Computed values

Formula	Space group	Case	Functional	Remark	Result
CsAsH2 (010) surface	No. 8	5.9 Å film	SCAN+rVV10	-	ionization potential 3.49 eV
MoSeTe	No. 186	neutral vacancy on the tellurium sublattice (V_Te), 24-atom cell	evGW@r2SCAN	-	computed widest gap near the Fermi level 0.574 eV; computed gap between filled and empty levels 0.574 eV
Ag2Cu2Cd2SnGeSe8	No. 5	-	GGA-PBEsol	-	computed band gap 0.00 eV
In3Al2AsSb4	C2	(100) surface, 5.0 Å film	r²SCAN	-	electron affinity 3.90 eV
Si11C3	No. 8	-	HSE	-	density of states within about 0.4 eV of the Fermi level 0.072 states/eV per atom
CaAg3Ga3	No. 11	-	GGA-PBEsol	-	density of states within about 0.4 eV of the Fermi level 0.370 states/eV per atom; shear modulus (Hill average) 24.77 GPa; Young's modulus (Hill average) 66.87 GPa; Poisson's ratio (Hill average) 0.350; longitudinal speed of sound in a polycrystal 3.803 km/s; transverse speed of sound in a polycrystal 1.829 km/s
HfAuAg	-	(110) slab, about 8 Å thick, with Cu for the outermost Ag	HISS	-	computed band gap 0.00 eV
Sc2AsSe	No. 166	-	LDA	-	density of states within about 0.4 eV of the Fermi level 0.433 states/eV per atom
La3RhAl3Ge2	No. 157	neutral nitrogen at an interstitial site (N_i), 27-atom cell, from the pure elements	HSE	doubtful: it includes the strain energy of another functional's geometry	defect formation energy -0.35 eV
La2In2Zn2TeSe5	Pm	-	GGA-PBEsol	-	mean electron mass 0.28 electron masses
As3Se2	No. 166	-	AM05	-	density of states within about 0.4 eV of the Fermi level 0.417 states/eV per atom
FePt2Ni2	R3m	(11-20) surface, 5.3 Å film	PET-OMat-S (machine-learned potential)	-	surface energy 2.20 J/m²
LaGa3	C2/m	(001) surface, 20.8 Å film	GGA-PBEsol	-	surface energy 1.07 J/m²
BaMnRhP2 (100) surface	No. 119	5.9 Å film	HSE	doubtful: it includes the strain energy of another functional's geometry	surface energy 0.47 J/m²
SrPdRhGe2	I-4m2	-	LDA	-	density of states within about 0.4 eV of the Fermi level 0.619 states/eV per atom
HfPdNiAl	No. 187	neutral antisite aluminum on the palladium sublattice (Al_Pd), 32-atom cell, from the pure elements	LDA	doubtful: it includes the strain energy of another functional's geometry	defect formation energy 0.81 eV
SrCaPt8B2	P-31m	neutral Pt vacancy (6-fold site), 36-atom cell, from the pure elements	PET-OMAD-S (machine-learned potential)	-	defect formation energy 0.70 eV
MgCd5S2Se4	No. 146	substitutional phosphorus on the selenium site (P_Se) (next to 3 Cd and 1 Mg), 1 in 8	vdW-DF2	-	net spin moment of the cell 0.996 μB; largest spin moment on one atom 0.247 μB
MgV4O10	Amm2	Ti substituting for V (9-fold site), 1 in 12	HSE	-	density of states within about 0.4 eV of the Fermi level 0.000 states/eV per atom; net spin moment of the cell 5 μB; largest spin moment on one atom 0.770 μB
Hf6TiN7	R-3	neutral H interstitial, 28-atom cell, from the pure elements	mBEEF	doubtful: it includes the strain energy of another functional's geometry	defect formation energy 1.59 eV
LaAu6 (010) surface	No. 15	7.8 Å film	GGA-PBEsol	-	density of states within about 0.2 eV of the Fermi level 0.394 states/eV per atom
TiPdCuIn (110) surface	No. 216	6.7 Å film	LDA	-	density of states within about 0.2 eV of the Fermi level 0.970 states/eV per atom
MnPtSe4	No. 10	-	LDA (VWN)+U	-	largest spin moment on one atom 3.923 μB
SnGeSi10	Pmm2	-	r²SCAN	-	lattice constant a 3.920 Å; lattice constant b 3.924 Å; lattice constant c 16.70 Å
BaVNiP2 (100) surface	No. 119	7.7 Å film	r²SCAN	-	net moment 0.25 μB per atom
LaYNiCu	No. 38	-	r²SCAN	-	density of states within about 0.2 eV of the Fermi level 0.808 states/eV per atom
Ag5Al	No. 59	neutral vacancy on the silver sublattice (V_Ag) (site 2 of 3), 24-atom cell	GGA-PBEsol	-	density of states within about 0.4 eV of the Fermi level 0.304 states/eV per atom
In5As3S3	No. 6	substitutional nitrogen on the sulfur site (N_S) (2-fold site), 1 in 9	M05	-	computed widest gap near the Fermi level 1.791 eV; computed gap between filled and empty levels 1.791 eV; net spin moment of the cell 1 μB; largest spin moment on one atom 0.738 μB
Zr2Pd2Cu2GaAl	No. 115	neutral antisite palladium on the copper sublattice (Pd_Cu), 32-atom cell	r²SCAN	-	mean outward shift of the defect site's first shell of neighbours 0.033 Å; largest shift of a host atom 0.043 Å
CaCuBi	No. 157	-	HSE	-	computed gap between filled and empty levels 0.077 eV
Mg2CdHgSeTe3	No. 6	-	GGA-PBEsol	-	bulk modulus 41 GPa
ScPdAuAg (100) surface	No. 119	6.0 Å film	r2SCAN+D3(BJ)	-	work function 4.14 eV